Calculated properties

Crystal	Space group	System	Method	Remark	Result
ZnCd4S2Se3	R3m	-2% biaxial strain in the (0001) plane	r²SCAN	without LO-TO splitting	ω$_{max}$(Γ) 302 cm-1
Sr$_{2}$ScLaIr intermetallic	#123	-	HISS	without LO-TO splitting	ω$_{max}$(Γ) 163 cm-1
CuAg2C3N3S3	Cm	-	PBEsol	-	heat of formation 0.24 eV per atom
BaLa$_{2}$Fe intermetallic	#160	-	MACE-MPA-0 (machine-learned potential)	-	heat of formation 0.15 eV per atom
ReSSe	P3m1	-	LDA	-	mean density of states in a window of roughly ±0.4 eV centred on E$_{F}$ 0.907 states/eV per atom
francium gold sulfide FrAuS	#63	-	PET-MAD-S 1.6+D3(BJ) (machine-learned potential)	doubtful: it relaxed to a cell whose proportions differ from the given one's by over 8%	bulk modulus B 15 GPa
Ge$_{4}$SSe$_{2}$Te	#65	-	PBEsol	-	lowest zone-centre optic mode frequency (negative when imaginary) -87.77 cm-1
NbWGeC$_{3}$	#156	-	r²SCAN	-	theoretical density 8.204 g/cm^3; average nearest-neighbor distance 2.024 angstrom; a 3.241 angstrom; c 8.578 angstrom; average nearest-neighbor distance at the 4-coordinate Ge site 1.994 angstrom
magnesium gallium oxide Mg$_{3}$GaO	#221	-	PBEsol	-	atomic volume 15.3 Å3/atom
VFePt$_{2}$ intermetallic	#123	-	PET-OMat-S (machine-learned potential)	-	lowest zone-centre optic mode frequency (negative when imaginary) 83.56 cm-1
lutetium zirconium nitride Lu$_{2}$ZrN$_{3}$	#164	with the lattice vectors of Y$_{2}$ZrN$_{3}$	r²SCAN	-	phonon resistivity ρ$_{ph}$ perpendicular to c at T = 300 K 23.98 μΩ·cm; e-ph resistivity at 300 K (I ∥ c) 57.16 μΩ·cm; EPC constant λ 0.481; electron mean free path (EMFP) at 300 K 6.662 nm
manganese cadmium telluride MnCd$_{3}$Te$_{4}$	#215	-	r²SCAN	not the ground state	heat of formation -0.57 eV per atom